Q: What does PBEsol on r2SCAN geometries give for the recoil ejection of HfF from the surface of hydroxylated monoclinic HfO2(001), with 7.6 bridging OH per nm², then modified (added HF: 0.9 per nm²) (1.06 nm² cell, 0 K, initial velocity along the outward normal given to the whole HfF unit, which is anchored by 6 Hf-O bonds and whose Hf sits 1.90 Å below the top atom) (remark: not checked against measurements)?
A: The single-point removal energy of neutral HfF with no geometry optimization is 20.34 eV.